crystal	case	theory	remark	energy of the substitutional O above the most stable state of O there [eV]	energy of the interstitial O above the most stable state of O there [eV]
oxygen diffusion along the Σ11 (113)[1-10] symmetric tilt grain boundary in face-centered cubic silver	-	DFT-PBEsol	the same calculation in r2SCAN missed its lab check	0.80	0.00
O diffusion along the coincidence interface of Ru(0001) with TiN(001)	surface cell ratio 16:11, misorientation 4.3°, ε1 = 3.1% and ε2 = -0.2% in TiN	RPBE	the same calculation in r2SCAN missed its lab check; an idealized interface	0.00	0.26